Computed values

PET-OMat-S (machine-learned potential) predicts that BeCu2PbTe4 (I-4) has a V/N of 28.3 Å^3/atom.

LDA gives the calcium magnesium telluride CaMg3Te4 (No. 221) (remark: doubtful: it includes the strain energy of another functional's geometry) a ΔH_mix relative to CaTe (Fm-3m) and MgTe (Fm-3m) of 36.65 meV/atom.